First-principles data

At the rev-vdW-DF2 level, the reaction N2H4* → 2 NH2* on Rh(111) precovered with 1.9 (EtCp) per nm² (1.57 nm² cell) (remark: this method missed its lab check on clean surfaces' barriers; any barrier to entering the layer is left out) shows an energy of the transition state relative to the gas-phase reactant of -0.69 eV.
At the r²SCAN+rVV10//rev-vdW-DF2 level, the reaction Ru(EtCp)(dmpd)* → Ru(dmpd)* + (EtCp)* on Ru(0001) precovered with 7.5 CO per nm² (1.59 nm² cell, dmpd: 2,4-dimethylpentadienyl) (remark: the same calculation in rev-vdW-DF2 missed its lab check on clean surfaces' barriers; a lower path may have been missed; any barrier to entering the layer is left out; the saddle is mainly another motion than the bond's breaking) shows an energy of the transition state relative to the gas-phase reactant of -1.32 eV.
According to r²SCAN+rVV10//rev-vdW-DF2, the reaction CH3OH* → CH3* + OH* on Mo(110) precovered with 1.7 C6H6 per nm² (1.75 nm² cell) (remark: the same calculation in rev-vdW-DF2 missed its lab check on clean surfaces' barriers; the program warned about an electronic state; any barrier to entering the layer is left out) has an energy of the transition state relative to the gas-phase reactant of 0.10 eV.
At the r²SCAN+rVV10//rev-vdW-DF2 level, the reaction Ir(cod)(Cp)* → Ir(cyclo[CCH2CH2CHCHCH2CH2CH])(Cp)* + H* on Ir(211) precovered with 7.7 O per nm² (1.82 nm² cell, cod: 1,5-cyclooctadiene) (remark: the same calculation in rev-vdW-DF2 missed its lab check on clean surfaces' barriers; the barrier may be too high, as the path starts above the reactants' lowest state; the barrier may be too low, as DFT didn't follow the whole path; any barrier to entering the layer is left out; DFT didn't follow the whole path) shows an energy of the transition state relative to the gas-phase reactant of -1.02 eV.